r²SCAN run on M'-type dysprosium tantalate, (11-1)-oriented surface, outermost layer O, subsurface 2 O finished: outer atoms move out from slab middle (O) = 0.09 Å
r²SCAN run on D019 Fe3Sn (space group P63/mmc), (10-11) surface, ending in 2 Fe over Sn finished: outer atoms move out from slab middle (Fe) = -0.27 Å
r2SCAN+rVV10 run on IST (space group Immm, orthorhombic), (011)-oriented surface, outermost layer a half-occupied layer of In, subsurface Te, In and Sb finished: outer atoms move out from slab middle (In) = -0.05 Å
r²SCAN run on Ta2GaC MAX phase (space group P63/mmc), (10-11) surface, ending in half a plane of C over Ga finished: outer atoms move out from slab middle (C) = -0.17 Å
r²SCAN run on V5Si3 (space group I4/mcm), (100) surface, ending in V over Si finished: outer atoms move out from slab middle (V) = -0.28 Å
r²SCAN run on Ba4ErRu3O12 (space group Cm, monoclinic), (010)-oriented surface, outermost layer a half-occupied layer of O, subsurface a half-occupied layer of O and Ba4ErRu3O4 finished: outer atoms move out from slab middle (O) = -0.44 Å
r²SCAN run on AgCuAl2Se4 (space group I-42m, tetragonal), (103)-oriented surface, outermost layer a half-occupied layer of Ag, subsurface Se finished: outer atoms move out from slab middle (Ag) = -0.83 Å
r2SCAN+rVV10 run on La6P2Te3S (space group C2/m, monoclinic), (11-2)-oriented surface, outermost layer 3 La, subsurface P2Te3S finished: outer atoms move out from slab middle (La) = -0.18 Å